| Compound | Symmetry | System | Method | Remark | Result |
|---|---|---|---|---|---|
| bare Rh(111) substrate | - | ordered monolayer of the thiol C2H6S (R-SH → RS* + ½ H2, R = ethyl), 5.36 molecules per nm², 1 per cell | optB88-vdW on rev-vdW-DF2 geometries | this kind of calculation missed its lab check; such changes were mostly too negative; noisy by about 0.05 eV | change in work function after coating (Δφ) -1.82 eV |
| amorphous In-Ga-Zn oxide (In:Ga:Zn = 10:1:1) | - | O atom (bonded to 4 In; 2.91 Å from the defect) at an O vacancy holding one H (charge -1; as H on metal; the missing O was bonded to 4 In; nearest metals In at 2.0 Å, In at 2.4 Å, Zn at 2.6 Å, In at 2.8 Å and In at 2.8 Å) | LAK on r2SCAN geometries | such values missed their lab check; a learned potential made the glass; it may ionize in a larger cell; metals trap two of the electrons, and in HSE06 such forms are almost never as stable as charge +1; includes a lasting rearrangement of the glass | ¹⁷O C_Q 2.11 MHz |
| pristine β-Si$_{3}$N$_{4}$(0001) | - | surface Si atom (bonded to 3 N, and to C of the adsorbate; 0.3 Å below the adsorbate-free surface's top heavy atom) beside intact adsorbed hexafluoroacetylacetone (enol), coverage 0.67 per nm² | r2SCAN+rVV10 | the surface is metastable, as it has a lower form; at best metastable, as a reacted form is lower | minimum bond distance r$_{min}$(Si–N) 1.70 Å; longest Si–N bond 1.76 Å; Si–C(ads) bond length 1.89 Å |
| adsorbate-free Ni(111) | - | reaction AlMe3 → AlMe2* + Me* (dissociative adsorption), 0.83 nm² cell | rev-vdW-DF2//r2SCAN+rVV10 | r2SCAN+rVV10 missed its lab check on barriers; a lower path may exist | activation barrier relative to the adsorbed state 0.01 eV; apparent activation energy (TS relative to the separated reactants) -1.43 eV; ΔE‡_rev 0.37 eV |
| amorphous indium-zinc oxide (5:1 In:Zn) | - | In atom (bonded to 6 O; 3.65 Å from the defect) at an O vacancy holding two H (charge 0; as two H on metals; the missing O was bonded to 3 In; nearest metals In at 1.8 Å, In at 2.3 Å, In at 2.4 Å, In at 3.1 Å and In at 3.3 Å) | r2SCAN | not checked against measurements; a learned potential made the glass; with the core hole its sign may differ | ΔE$_{B}$(In 1s, initial state) with respect to the pristine-film In average -0.19 eV; initial-state contribution to the In 1s binding energy shift, referenced to the same atom with no defect present -0.04 eV |
| a-InGaZnO (In:Ga:Zn = 1:4:1) | - | Ga atom (bonded to 4 O; 3.86 Å from the defect) at an O vacancy (charge +2; the missing O was bonded to 2 In and 1 Ga; nearest metals In at 2.3 Å, Ga at 2.7 Å, In at 2.8 Å, Ga at 3.1 Å and Ga at 3.3 Å) | r2SCAN | not checked against measurements; a learned potential made the glass; without the cell's charged background, about 0.2 eV higher per unit of positive charge; with the core hole its sign may differ | ΔE$_{B}$(Ga 1s, initial state) with respect to the pristine-film Ga average -0.58 eV; initial-state contribution to the Ga 1s binding energy shift, referenced to the same atom with no defect present -0.13 eV |
| hydrogen interstitial defect in amorphous In-Si-Zn oxide of metal composition In:Si:Zn = 3:1:2 | - | 145-atom sample no. 3 | r2SCAN | a learned potential made the glass; not checked against measurements; the RPA puts such levels lower in energy; the trap may ionise in a larger cell | (+1/-1) charge transition level below the conduction band minimum, between the most stable site of each charge state -0.54 eV |
| monoclinic HfO$_{2}$ | - | N on the O site complexed with Y on the Hf site (N$_{O}$–Y$_{Hf}$), charge +3, spin 1/2, on the O site with 3 Hf at a mean 2.08 Å, about C1 symmetry, nucleus: O with 1 N at 1.36 Å and 3 Hf at 2.26 to 2.36 Å, 1.36 Å from the atom with the most spin | HSE06 | - | smallest-magnitude principal value of the ¹⁷O hyperfine tensor 6.97 MHz; ¹⁷O HFC principal value A$_{ii}$ (second largest in magnitude) 9.38 MHz; principal component of A(¹⁷O) with the largest absolute value -57.5 MHz; core spin-polarisation contribution to A$_{iso}$(¹⁷O) 15.6 MHz |
| clean Ge(001)-2x1 | - | reaction SnH4(g) → SnH3* + H* (dissociative adsorption; SnH3 goes to the Ge atom and H to the Sn atom) at neighbouring atoms of two dimers in one row (bare Ge and bare Sn), 2.56 nm² cell | transition-state theory on RPBE//r2SCAN+rVV10 | r2SCAN+rVV10 missed its lab check on barriers; a barrierless path may exist; a lower path may exist; may be too high, as neighbouring dimers tilt alike at a saddle | log10(rate/s⁻¹) per free site from the gas at 1 Torr, 300 °C -6.1; log10(rate/s⁻¹) per free site from the gas at 1 Torr, 400 °C -4.8; log10(rate/s⁻¹) per free site from the gas at 1 Torr, 500 °C -3.8 |
| reaction Co(Me-amd)2* → Co(CH3NC(CH3)NCH2)(Me-amd)* + H* on Co/Si-terminated CoSi(100) precovered with 6.4 Cl per nm² | - | 1.56 nm² cell, Me-amd: N,N'-dimethylacetamidinate | rev-vdW-DF2 | this method missed its lab check on clean surfaces' barriers; the barrier may be far too high, as the path may not begin at the reactant's lowest pose; the surface itself rearranges; the layer rearranges into a higher form than its reference, and a lower one may exist; the barrier may be too low, as DFT didn't follow the whole path; the clean surface was searched harder than the layer | difference in gas-referenced transition-state energy between the covered and clean surfaces (covered − clean) 2.23 eV |
| adsorbate-free Al(111) | - | band of the antisymmetric Al-O stretch of O bonded to three Al (mixed with the Al-O stretch of O bonded to Al and Mo; the higher in wavenumber of 2 such; one mode per cell) at the reacting site after the step MoO2Cl2 → MoOCl2* + O*, 1.1 nm² cell | rev-vdW-DF2 | such values missed their lab check in r2SCAN+rVV10; the product may have lower forms | harm. freq. 594 cm-1 |
| GaAs | F-43m | ordered alloy with Ge on 1 of 8 Ga sites, neutral Ga7GeAs8 cell of symmetry F-43m, in shear on (111) along [11-2], other stresses relaxed | RPBE | - | true stress in shear at 21% strain 3.50 GPa; true stress in shear at 24.5% strain 3.86 GPa; true stress in shear at 28% strain 4.14 GPa; true stress in shear at 31.5% strain 4.36 GPa; true stress in shear at 35% strain 4.51 GPa; true stress in shear at 38.5% strain 4.55 GPa |
| Ti2AlC | P63/mmc | P migration by the interstitial mechanism, at the highest saddle for diffusion within the (001) plane, P next to 3 Al and 2 Ti, host Al displaced off the lattice sites | r2SCAN | - | d$_{min}$(P-Al) 2.30 Å; d$_{min}$(P-Ti) 2.54 Å; P–vacancy distance (vacancy on the nearest ideal Al site) 0.62 Å; P jump distance 3.06 Å |
| a-InGaZnO (In:Ga:Zn = 1:3:6) | - | Zn atom (bonded to 4 O; 3.18 Å from the defect) at an O vacancy (charge +2; the missing O was bonded to 1 Ga and 3 Zn; nearest metals Zn at 2.3 Å, Zn at 2.5 Å, Zn at 2.6 Å, Ga at 2.8 Å and Zn at 3.2 Å) | HSE06 on r2SCAN geometries | such values missed their lab check; a learned potential made the glass; includes a lasting rearrangement of the glass; the sign means little, as η is near 1 | ⁶⁷Zn quadrupole coupling constant (C_Q) 23.4 MHz |
| amorphous Zr2Al2O7 | - | reaction Zr-O + HBr → Zr-Br + H-O of one molecule with one Zr-O bond, at one 2.19 Å bond picked as typical, with the attacked Zr bonded to 7 O, and the leaving O to 1 Al and 3 Zr at angles of 101°, 105° and 114° to the bond | r2SCAN+rVV10 | this method missed its lab check on reaction energies; a learned potential made the glass; other bonds change too; the search is unsure in glasses with a metal; the attacked bond doesn't fully break | overall reaction energy from the free gas molecule and guest-free glass to the product (negative if downhill) 3.40 eV |
| distorted cubic TaN(100) without adsorbates | - | C atom (bonded to 3 H and N; one of 2 alike) of intact adsorbed HNMe2, coverage 0.65 per nm² | RPBE ΔSCF on r2SCAN+rVV10 geometries | not checked against measurements; the thin slab distorts; the surface is metastable, as it has a lower form; the slab is probably too thin, so it may be 0.4 eV off | core-level C 1s binding-energy shift (relative to C bonded to 3 H and N in gaseous HNMe2, after adding the adsorbate-free surface's work function) -1.29 eV |